First-principles data

Crystal & System & Functional & Remark & Result \\
\hline
V_O near the a-Al2O3/a-InGa3Zn2O8 interface & 4.0 Å into the amorphous InGa3Zn2O8 from interface 1, at a site bonded to 2 Ga + 1 In & hybrid DFT (HSE06) & one site in one model; a metastable level; the glass itself may hold the carrier; a nearby site is lower; a lower state of another sort isn't counted; not converged with the cell's size; a lower structure may be missing; this method missed its lab check & transition level above valence band of amorphous InGa3Zn2O8 (+2/+1) 2.74 eV; transition level below conduction band of amorphous InGa3Zn2O8 (+2/+1) 0.12 eV; transition level above valence band of amorphous Al2O3 (+2/+1) 2.50 eV; transition level below conduction band of amorphous Al2O3 (+2/+1) 2.94 eV \\
O vacancy plus added NH near the interface between amorphous HfO2 and the amorphous InGa3Zn2O8 beneath it & 0.2 Å into the amorphous HfO2 from interface 1 & TASK & one site in one model; a metastable level in HSE06; the glass itself may hold the carrier; the same calculation in HSE06 missed its lab check & transition level above valence band of amorphous InGa3Zn2O8 (+1/0) 0.86 eV \\